Calculated properties

rev-vdW-DF2 gives Co(PF3)2 adsorbed on Si-terminated CoSi2(111) a shortest Co–Si bond length between adsorbate and surface of 2.34 angstrom, a shortest Co(adsorbate)–Co(surface) bond length of 2.67 angstrom, a longest Co-P bond length in the adsorbate of 2.09 angstrom and an intramolecular F–P bond length of the adsorbed species of 1.58 angstrom.

rev-vdW-DF2 predicts that Co(cyclo[CCHCHCHCH]) adsorbed on Co/Si-terminated CoSi(100) precovered with 15.4 Si per nm² (slab area 1.17 × 10⁻¹⁴ cm² per cell) (remark: the surface itself rearranges) has a shortest Co–Si bond length between adsorbate and surface of 2.30 angstrom, a shortest C–Si bond length between adsorbate and surface of 1.93 angstrom, a longest Co-C bond length in the adsorbate of 2.13 angstrom and a length of the longest C-C bond within the adsorbed species of 1.44 angstrom.